First-principles data

## α-cristobalite SiO2(101) with 4.9 single silanols per nm², band of the bend of OH bonded to Si (mixed with the Si-O stretch of OH bonded to Si; motion of the slab's own bonds; 5 modes per cell) at the reacting site after the step Hf-O-H* + ZrCl4 → Hf-O-ZrCl3* + HCl (earlier: HfCl4 binds at O-H and loses Cl as HCl, then H2O replaces the grafted group's Cl with OH, releasing HCl (three times)), 1.6 nm² cell
r²SCAN+rVV10 results
remark: not checked against measurements; the product may have lower forms
IIR per cell (E ⊥ surface): 330 km/mol